{"compound": "AlMg2NaSe4", "space_group": "I-42m, no. 121", "method": "PET-MAD-S 1.6 (machine-learned potential)", "formation energy per atom [eV per atom]": -1.34}
{"compound": "InCu2AgS4", "space_group": "I-42m, no. 121", "method": "PBEsol+D3(BJ)", "calculated bandgap energy [eV]": 0.00}
{"compound": "Na2AgBr3", "space_group": "Immm", "system": "on the lattice of Na2AgCl3", "method": "r²SCAN", "average nearest-neighbor distance ⟨dNN⟩ [Å]": 2.787, "average nearest-neighbor distance at the 6-coordinate Br site [Å]": 2.793}
{"compound": "ordered CuIn0.5Ga0.5SeS", "space_group": "Fmm2, no. 42", "system": "ε_[010] = -0.75%, uniaxial", "method": "GGA-PBEsol", "volume per atom [A^3/atom]": 21.0}
{"compound": "CuPd2As", "space_group": "Fm-3m, no. 225", "method": "DFT-LDA", "volume per atom [A^3/atom]": 13.7}
{"compound": "Cu2PS4", "space_group": "I-42m, no. 121", "system": "+2.4% biaxial strain parallel to (001)", "method": "HSE", "volume per atom [A^3/atom]": 20.3}
{"compound": "L12 CoNi3", "space_group": "Pm-3m, no. 221", "method": "GGA-PBEsol", "D(E) averaged from about 0.2 eV below to about 0.2 eV above EF [states/eV per atom]": 1.501, "average electron speed at the Fermi level [10⁵ m/s]": 2.356, "spin polarisation in the vicinity of the Fermi level [%]": -79.63, "largest single-site spin moment (m_max) [μ_B]": 1.710, "expt.": "CoNi3 (Fm-3m): ordered moment = 1.9 μB (for Co, neutron diffraction)"}
{"compound": "AgNaC2", "space_group": "P4/mmm, no. 123", "method": "PBEsol+D3", "volume per atom [A^3/atom]": 17.7}